{"formula": "Fe6CoGe", "sg": "P4/mmm", "case": "Al substituting for Co, 1 in 4", "xc": "PBEsol+DMFT", "largest lasting moment of a d shell in the paramagnet [μB]": 2.349, "largest instantaneous moment of a d shell [μB]": 2.618}
{"formula": "VPt3", "sg": "Pm-3m, cubic", "case": "Pt-site Al, substituted fraction x = 1/24", "xc": "PBEsol+DMFT", "largest lasting moment of a d shell in the paramagnet [μB]": 1.618, "largest instantaneous moment of a d shell [μB]": 2.337}